Calculated properties

Crystal & Space group & Case & Method & Remark & Result \\
\hline
amorphous SiO$_{2}$ film surface with an areal OH density of 4.1/nm² & - & reaction Ru(tmm)(CO)3 → Ru(tmm)(CO)2* + CO (Ru(tmm)(CO)3 = tricarbonyl(trimethylenemethane)ruthenium), 1.45 nm² cell & r²SCAN+rVV10 & this method missed its lab check on barriers; one patch of a glass that a learned potential made; the saddle may be that of another motion; the slab has a lower form & E$_{TS}$ − E(separated reactants) 1.03 eV \\
gaseous HfF4(NMe3)⁺ & - & doublet, in loosely held pieces, cation of: tetrafluoro(trimethylamine)hafnium & ωB97X-D3(BJ) & - & zero-point vibrational energy (ZPVE) 3.492 eV \\
amorphous 3:1:2 indium-gallium-zinc oxide & - & In atom (bonded to 5 O; 3.13 Å from the defect) at an O vacancy (charge +2; the missing O was bonded to 1 In, 1 Ga and 2 Zn; nearest metals Zn at 2.6 Å, Zn at 2.9 Å, Ga at 3.1 Å, In at 3.1 Å and In at 3.4 Å) & r2SCAN & such values missed their lab check, which had only other elements; a learned potential made the glass; includes a lasting rearrangement of the glass & ¹¹⁵In C_Q 348 MHz; EFG asymmetry parameter η 0.61 \\
wurtzite AlN & - & (V$_{\mathrm{Al}}$ + V$_{\mathrm{N}}$) complex, charge -1, spin 1/2, about Cs symmetry, nucleus: Al with 3 N at 1.82 to 1.84 Å, 3.37 Å from the atom with the most spin & PBEsol on HSE06 geometries & the isotropic part lacks core polarization & ²⁷Al Fermi contact coupling A$_{iso}$ 38.2 MHz; b(²⁷Al) = (A$_{∥}$ − A$_{iso}$)/2 10.2 MHz \\
O-vacancy defect in a-In-Ga-Zn-O of metal composition In:Ga:Zn = 1:1:2 (atomic) & - & - & HSE06 (relaxed in HSE06) & a learned potential made the glass; not checked against measurements; the RPA puts such levels lower in energy; some of its traps are shallow in r2SCAN, and may ionise in a larger cell & site-to-site standard deviation of the +2/0 thermodynamic transition level 0.28 eV; standard deviation over sites of the transition level ε(+2/0), including any exothermic hop at each charge 0.35 eV; σ of the (+2/0) transition level over sites, same site for both charge states 0.26 eV \\
bare CoSi2(111), ending in a Si-Co-Si trilayer & - & In atom (in Cl2In; bonded to 2 Cl, and to Co and 2 Si of the surface) of reacted InCl3 (split into Cl2In (on Co and Si) and Cl (on Co and Si)), coverage 0.91 per nm² & r²SCAN+rVV10 & other products may be lower & min. In-Cl bond distance 2.30 Å; distance from In to its farthest bonded Cl neighbor 2.77 Å; interatomic distance of the In-Co bond (adsorbate to substrate) 2.49 Å; shortest In–Si bond length to the surface 2.79 Å; largest In(adsorbate)–Si(surface) bond distance 2.84 Å; z − z(top heavy atom of the adsorbate-free surface) 1.9 Å \\
non-crystalline SiO$_{2}$ on the ($\bar{2}$01) plane of beta-phase Ga$_{2}$O$_{3}$ & - & O atom (bonded to 4 Ga at 1.88 to 2.13 Å; 6.1 Å into the β-Ga2O3 from the interface) in a stack & r²SCAN ΔSCF on HSE06 geometries & atoms' shifts narrowly missed their lab check; one small model of the interface & O 1s CLS vs. the average BE in the β-Ga$_{2}$O$_{3}$ interior 0.14 eV \\
Al in place of one Ti atom 1.3 Å below the Al-terminated γ-TiAl(110) surface & - & indices of the four-atom cell & rev-vdW-DF2 & - & vertical position of Al above the clean surface's outermost atoms -1.06 Å; off-center displacement of Al 0.25 Å; distance of the aluminum atom from the nearest neighboring aluminum atom 2.74 Å; Al–Ti nearest-neighbour distance 2.75 Å; atoms-in-molecules (AIM) charge of aluminum -0.23 e; largest host-lattice atomic displacement u$_{max}$ 0.13 Å \\
ZrC & Fm$\bar{3}$m, No. 225 & Cu in solid solution, rich limits set by the pure elements or spontaneous vacancies, ignoring other compounds & RPBE on r²SCAN geometries & the same calculation in r2SCAN missed its lab check & activation energy for C-vacancy-mediated diffusion at equilibrium under Zr-rich conditions, referenced to the most stable site 2.69 eV; C-rich equilibrium activation enthalpy of diffusion via V_C, with its most stable site as the zero of energy 3.57 eV \\
gaseous TiCl(NH2)2 & - & name: diamidochlorotitanium & CCSD(T)//ωB97X-D3(BJ) & not checked against measurements; a large triples correction & ionization energy without geometry relaxation 7.30 eV \\
monoclinic ZrO2 & P21/c & F on O's site next to a vacancy of O, charge 0, spin 1/2, on the O site with 4 Zr at a mean 2.21 Å and the O site with 3 Zr at a mean 2.09 Å, about C1 symmetry, nucleus: O with 3 Zr at 2.05 to 2.14 Å, 5.08 Å from the atom with the most spin & HSE06 & - & isotropic part of the ¹⁷O hyperfine tensor -4.82 MHz; anisotropic part b of the ¹⁷O hyperfine interaction (A∥ = a$_{iso}$ + 2b) -0.74 MHz; nuclear quadrupole coupling constant of ¹⁷O -0.75 MHz; EFG asymmetry parameter η 0.54; Voronoi atomic spin population ρ 0.006 electrons; atomic s spin population ρ$_{s}$ (PAW sphere) 0.001 electrons \\
TaC & Fm$\bar{3}$m, No. 225 & random distribution of Si on the Ta sublattice, 2.9 per 100 lattice sites, or 6% of the Ta sites & r²SCAN on PBEsol geometries & - & approximate Ta share of the projected DOS at the Fermi level 82 %; approximate C share of the projected DOS at the Fermi level 16 %; approximate Si share of the projected DOS at the Fermi level 2 % \\
amorphous HfO2 with 6.7 OH per nm² & - & reaction O-H* + Hf(NEtMe)4 → O-Hf(NEtMe)3* + HNEtMe (Hf(NEtMe)4 = tetrakis(ethylmethylamido)hafnium) at a full inhibitor layer of (dimethylamino)trimethylsilane (bound by SiMe3(NMe2) + H* → SiC3H9* + C2H7N; 2.5 per nm²), 1.19 nm² cell & r²SCAN+rVV10 & not checked against measurements; a surface atom is drawn up, over an unknown barrier; one patch of a glass that a learned potential made & reaction energy before product desorption, relative to the separated reactants -0.32 eV \\
Si$_{4}$O$_{5}$N$_{2}$/Si(001) interface with a nearby oxygen vacancy & - & 1.5 Å into the amorphous Si4O5N2 from interface 1, at a site bonded to 2 Si & HSE06 & one site in one model; shallow levels aren't counted & stable charge state throughout the Si band gap 0.00 e \\
ZrAl3 & I4/mmm & (101) surface, outer planes as cut: Zr/Al/Zr/Al at depths of 0.0/0.5/0.9/1.4 Å, axes: 4.0 × 4.0 × 17.3 Å & r²SCAN+rVV10//rev-vdW-DF2 & not checked against measurements & E$_{surf}$ (at mid-range chemical potentials) 2.54 J/m² \\
amorphous InGaZnO$_{4}$ film surface with an areal OH density of 6.9/nm² & - & reaction O-H* + Hf(NMe2)4 → O-Hf(NMe2)3* + HNMe2 (Hf(NMe2)4 = tetrakis(dimethylamido)hafnium) at a full inhibitor layer of (dimethylamino)trimethylsilane (bound by SiMe3(NMe2) + H* → SiC3H9* + C2H7N; 3.4 per nm²), less one molecule per cell,, 1.16 nm² cell, gas at 10 Pa & transition-state theory on rev-vdW-DF2//r²SCAN+rVV10 & not checked against measurements; one patch of a glass that a learned potential made; the slab has a lower form; with estimated vibrations & log10 of the net rate per site in s⁻¹ at 150 °C, ignoring competing reactions -14.0; log10 of the net rate per site in s⁻¹ at 250 °C, ignoring competing reactions -12.6; log10 of the net rate per site in s⁻¹ at 350 °C, ignoring competing reactions -11.6 \\
P at the symmetric Σ9 (221)[1$\bar{1}$0] tilt GB in Rh (fcc) & - & interstitial, 4.62 solute atoms per nm² & r²SCAN + Landauer transport & this method missed its lab check on pure metals' clean boundaries; may not be converged & segregation-induced change in GB specific resistance 0.113 fΩ m²; RA 0.517 fΩ m²; average reflection probability R 53.9 %; G/A (Landauer) 1.041 ×10¹⁵ S/m² \\
(0001) face of beta-Si$_{3}$N$_{4}$ carrying 6.0 NH$_{2}$ sites and 6.0 NH sites per nm² & - & band of the Si-C stretch of CH3 bonded to Si (mixed with the skeletal bend at Si bonded to C and three N; rock of CH3 bonded to Si; the lower in wavenumber of 2 such; one mode per cell) at the reacting site after the step N-H* + SiMe2(NMe2)2 → N-SiMe(NMe2)2* + CH4, 1.5 nm² cell & PBEsol & not checked against measurements; the product may have lower forms & I$_{IR}$ per cell (E ⊥ surface) 3.9 km/mol \\
gaseous Zn(OH)(Me-amd) & - & name: (N,N'-dimethylacetamidinato)(hydroxo)zinc & ωB97X-D3(BJ) & - & zero-point vibrational energy (ZPVE) 3.936 eV \\
gaseous MoO2Cl(OH) & - & name: chloro(hydroxo)dioxomolybdenum & PBE0-D3(BJ)//ωB97X-D3(BJ) & not checked against measurements & ionization energy without geometry relaxation 11.55 eV; adiabatic IP 11.11 eV; vertical electron affinity 1.09 eV; EA_ad 2.07 eV; vertical detachment energy (VDE) of the anion 2.94 eV \\
Nb(CH$_{3}$)* → Nb(CH$_{2}$)* + H* on the Si-terminated NbSi$_{2}$(10$\bar{1}$2) surface & - & - & rev-vdW-DF2 & the barrier may be too low, as DFT didn't follow the whole path & C-H bond length in the transition state (breaking bond) 1.80 Å; magnitude of the TS imaginary frequency with the slab atoms held fixed 723 1/cm; net charge on the adsorbate at the saddle point (Bader partitioning) 0.02 e; zero-point energy correction to the forward activation energy -0.10 eV \\
wurtzite AlN with Cr on 4.17% of the cation sites & - & stress-free, one quasi-random Al46Cr2N48 cell & r²SCAN+rVV10 & - & average effective coordination number of Al 4.0; average length of bonds to Al 1.890 Å; average effective coordination number of Cr 4.0; average length of bonds to Cr 1.965 Å; average effective coordination number of N 4.0; average length of bonds to N 1.892 Å \\
gas-phase reaction IrO$_{2}$F⁻ → IrO$_{2}$ + F⁻ & - & - & ωB97M-V//ωB97X-D3(BJ) & not checked against measurements & reaction energy for dissociation at 0 K 3.38 eV \\
L12 Sn$_{3}$La & Pm$\bar{3}$m, No. 221 & - & r²SCAN (VASP) & not checked against measurements; the lattice has imaginary phonons at 295 K in one or more functionals & ρ₀ × λ, isotropic constant electron mean free path 9.11 ×10⁻¹⁶ Ω m² \\
cubic AlAs & - & W$_{\mathrm{Al}}$, in the growth that favours it most, with chemical potentials relative to the elements of 0 eV for W and -1.09 eV for Al & r²SCAN with HSE06 band edges & not checked against measurements & defect formation energy of the +3 charge state for E$_{F}$ at the valence band edge 2.13 eV; defect formation energy of the +2 charge state for E$_{F}$ at the valence band edge 1.74 eV; defect formation energy of the +1 charge state for E$_{F}$ at the valence band edge 1.69 eV; defect formation energy of the 0 charge state for E$_{F}$ at the valence band edge 3.17 eV; defect formation energy of the -1 charge state for E$_{F}$ at the valence band edge 5.23 eV; defect formation energy with E$_{F}$ halfway between the VBM and CBM 2.73 eV \\
a 5-atom Ag cluster on bare Si(100), with buckled dimers (p(2×2)) & - & unreacted with the surface & r²SCAN+rVV10 & this method missed its lab check & energy of the heaped or upright form less the flat-lying form 1.14 eV \\
silicon nitride wet-etch step in which water, aided by H$_{2}$SO$_{4}$, cleaves the Si-N bond of the model cluster Si(NH$_{2}$)$_{3}$-NH$_{2}$ in aqueous solution & - & 3 further explicit waters, etchant at 1 mol/L, its parts already together, associative path & PBE0-D3(BJ)/SMD//B3LYP-D4 & this method missed its lab check & G(reactant complex) − G(separated reactants) at 25 °C -52.3 kJ mol⁻¹; G$_{rel}$ of the 1st TS (forming Si–O bond, 25 °C, zero at separated reactants) -37.3 kJ mol⁻¹; Gibbs free energy at 25 °C of adduct intermediate Int1 referenced to the infinitely separated reactants -74.7 kJ mol⁻¹; ΔG(IM2) relative to isolated reactants (adduct, T = 25 °C) -104.0 kJ mol⁻¹; Gibbs energy ΔG of transition state 3 (involving 2 hydrogen transfers) at 25 °C referenced to the reactants at infinite separation -100.4 kJ mol⁻¹; Gibbs free energy of the third intermediate (adduct) relative to the separated reactants at 25 °C -123.4 kJ mol⁻¹ \\
amorphous gallium zinc oxide (Ga:Zn = 2:1 in atomic ratio) with interstitial hydrogen & - & charge +1, as a hydroxyl whose O is bonded to Ga at 1.93 Å, Zn at 2.08 Å, Zn at 2.16 Å, with the next O 2.12 Å from H & r2SCAN & a learned potential made the glass; this method's wavenumbers just missed their lab check & calculated harmonic O-H stretch frequency 3608 1/cm; O–H bond length 0.973 Å; net charge on H by Bader partitioning 0.59 e \\
gas-phase reaction MoO2Br2 + cyclo[OSiH2OSiH2OSiH2] → MoO2(OSiH2OSiH2OSiH2Br)Br & - & second reactant: a molecular model of a siloxane ring of three Si; surface modeled: silica & ωB97M-V//ωB97X-D3(BJ) & not checked against measurements & H(products) − H(reactants) at 298 K -9.6 kJ mol⁻¹; Gibbs free energy change for the reaction at 100 °C and 1 bar 50.4 kJ mol⁻¹; Gibbs free energy change for the reaction at 200 °C and 1 bar 67.5 kJ mol⁻¹; Gibbs free energy change for the reaction at 300 °C and 1 bar 84.6 kJ mol⁻¹; Gibbs free energy change for the reaction at 400 °C and 1 bar 101.5 kJ mol⁻¹ \\
C & Fd-3m & V on C's site, charge -1, 2 unpaired electrons, no free-carrier scattering, 1e20 defects/cm³ & PBEsol (partly with r²SCAN force constants) + T-matrix and Boltzmann transport & the same calculation in r2SCAN missed its lab check on dopants that give free carriers; leaves out scattering by the defect's spin or reorientation; from a small supercell, whose images affect the defect strongly & mode-averaged phonon scattering rate at 4 THz due solely to defect-induced mass disorder 0.58 ns⁻¹; mode-averaged phonon scattering rate at 6 THz due solely to defect-induced mass disorder 4.2 ns⁻¹; mode-averaged phonon scattering rate at 8 THz due solely to defect-induced mass disorder 25 ns⁻¹; mode-averaged phonon scattering rate at 12 THz due solely to defect-induced mass disorder 330 ns⁻¹; mode-averaged phonon scattering rate at 16 THz due solely to defect-induced mass disorder 89 ns⁻¹; mode-averaged phonon scattering rate at 24 THz due solely to defect-induced mass disorder 75 ns⁻¹ \\
surface decomposition of CH$_{3}$CH$_{2}$CH$_{2}$C* to CH$_{3}$CH$_{2}$CHC* + H* on the Si termination of tetragonal-phase WSi$_{2}$(112) & - & - & harmonic transition-state theory on r²SCAN+rVV10//rev-vdW-DF2 & the same calculation in rev-vdW-DF2 missed its lab check on barriers & decadic logarithm of the forward rate coefficient in s⁻¹ at 200 °C 2.3; decadic logarithm of the forward rate coefficient in s⁻¹ at 300 °C 4.2; decadic logarithm of the forward rate coefficient in s⁻¹ at 400 °C 5.6; log10 of the backward rate constant in site⁻¹ s⁻¹ at 300 °C and unit coverages 3.8 \\
adsorbate-free Ir(111) & - & O atom (in CO; bonded to C; one of 2 alike) of reacted Mo(CO)6 (split into C4MoO4 (on Ir) and 2 × CO (on Ir)), coverage 0.98 per nm² & RPBE ΔSCF on r²SCAN+rVV10 geometries & its lab check passed, but had no case like this; other products may be lower & O 1s core-level binding energy (CLBE, Fermi-level reference, aligned to one measured peak) 532.00 eV \\